InGeSb (R-3m)
functional: HSE06
theoretical E_gap: 0.00 eV

SrAgSi (P6_3/mmc)
functional: WC
remark: without LO-TO splitting
highest Γ-point phonon frequency: 282 cm⁻¹

Be3HgS2Se2 (Fmm2)
functional: PET-MAD-S 1.6 (machine-learned potential)
G_VRH: 42.38 GPa
VRH Young's modulus: 107.5 GPa
maximum phonon frequency at Γ (simulation cell): 567.2 cm⁻¹
energy relative to the composition-weighted average of Be2SSe and Hg2SSe in their P-4m2 forms: 44.17 meV per atom
Voigt-Reuss-Hill Poisson ratio ν_VRH: 0.268
v_L (polycrystal): 5.110 km s⁻¹

Sr2PtAl (R3m)
functional: HISS
bulk modulus: 25 GPa

AgAlSiS4 (I-4), +0.5% biaxial strain in the (001) plane
functional: PBEsol
elastic strain energy: 0.119 meV per atom
average in-plane stress (σ_xx + σ_yy)/2 (tensile > 0): 0.178 GPa

Cu2As (Fm-3m), on the lattice of Rh2As
functional: r2SCAN
mean NN distance: 2.467 Å
average Cu-site bond length (4 nearest neighbors): 2.467 Å

Zn2ScGa3O8 (R-3m)
functional: evGW0@r²SCAN
theoretical E_gap: 4.93 eV

AgInGa4S4Se4 (P-42m), +2.25% shear strain between [110] and [001]
functional: HSE06
theoretical direct band gap: 1.673 eV
elastic strain energy: 0.734 meV per atom
shear stress: 0.424 GPa

Zn5Cu4 (I4/mmm), at 16 GPa
functional: r2SCAN
volume change: -9.383 %

MgIn2SeS3 (P1)
functional: r²SCAN+D4
cell volume per atom: 25.9 Å³/atom

Ba2ScSbO6 (Fm-3m)
functional: LDA
remark: without LO-TO splitting
highest Γ-point phonon frequency: 754 cm⁻¹

MgIrZn (I4mm)
functional: PET-OMAD-S (machine-learned potential)
remark: without LO-TO splitting
highest Γ-point phonon frequency: 309 cm⁻¹